low-density amorphous InGaZnO4 (5.24 g/cm³), O atom (neighbours Ga at 1.81 Å (which has 3 O), In at 2.15 Å (5 O), In at 2.18 Å (5 O); 2.79 Å from the defect) at an O vacancy (charge +1; the missing O was bonded to 2 Ga and 2 Zn; nearest metals Ga at 1.7 Å, Ga at 1.9 Å, Zn at 2.5 Å, Zn at 3.3 Å and Zn at 3.7 Å); LAK on r²SCAN geometries (remark: not checked against measurements; a learned potential made the glass; this form is never the stable one in HSE06); Fermi contact coupling A_iso of ¹⁷O: -50.0 MHz; principal value of A(¹⁷O) with the smallest magnitude: -38.9 MHz; ¹⁷O hyperfine coupling A_yy (intermediate-magnitude principal value): -39.3 MHz; ¹⁷O hyperfine principal value (largest in magnitude): -71.9 MHz